Computed values

Compound	Symmetry	Case	Theory	Remark	Ionization energy [eV]
Hg3ZnTe4	I-42m	(100) surface, 12.8 Å film	PBEsol	-	5.1
(010) BaCaCdPAs surface	Cmc2₁	slab thickness = 8.6 Å	HSE06	-	2.5
MgCd3SeTe3	P3m1	(11-20) surface, 11.3 Å film	LDA	-	5.6
Ga2Ge2O7	C2/m	(010) surface, 8.5 Å film	HSE06	-	9.1
(001) SiSn surface	Fmmm	hydrogen-terminated film, 5.5 Å thick	HSE12s	doubtful: this k-mesh is coarse for a metal	5.2
(010) ZrTi₂GeO₈ surface	Cmm2	slab thickness = 9.9 Å	PBEsol	-	7.1
K2Pt	Fm-3m	(110) surface, 10.6 Å film	HISS	-	3.8
Ga₈Te₃Se₅	Cm	ultrathin sheet, layer number N = 1	r2SCAN+rVV10	doubtful	5.8
Na3Ba3As2Bi	-	(10-10) film, about 7 Å thick (on the ordered crystal's own axes)	HLE17	-	2.7
(010) orthorhombic BeSiN₂ surface	Pna2₁	slab thickness = 11.5 Å	HLE17	-	7.7
(112̄0) MgCN₂ surface	P6₃/mmc	slab thickness = 4.9 Å	r²SCAN	-	5.1
(010) MgVO₃ surface	Cmcm	slab thickness = 20.3 Å	HSE06	-	6.7
(111) Rb₂PdF₆ surface	Fm3̄m	slab thickness = 4.9 Å	BEEF-vdW	-	7.2
(100) BaZnBiSb surface	I4/mmm	slab thickness = 4.5 Å	HSE06	-	4.5
Sb2SSe2	R3m	sheet, 2 layers	PBEsol+D3	doubtful	6.0
InAlBi2	I-42d	(110) surface, 4.6 Å film	vdW-DF3-opt1	-	4.7
GaSe	-	ultrathin sheet	HSE06	-	6.2
(112̄0) delafossite CuAlO₂ surface	R3̄m	slab thickness = 7.1 Å	r2SCAN-L	-	4.6
(010) BiIn₃S₆ surface	P2₁/m	slab thickness = 7.7 Å	LDA	-	6.2
(110) HoOH surface	F4̄3m	slab thickness = 3.7 Å	HSE06	-	5.6
(100) MgZn₂S₂Se surface	Imm2	slab thickness = 11.7 Å	PBEsol	-	6.0
(100) ZrTaN₃ surface	Pnma	slab thickness = 5.7 Å	EV93	-	5.0
ScAlN₂	-	film, in (001) orientation,, ~8 Å thick ({100} of the parent cubic lattice), outermost Sc replaced by Ga	HSE06	-	5.2
(112̄0) MnPbTeO₆ surface	P312	slab thickness = 5.1 Å	PBEsol	not the ground state	6.0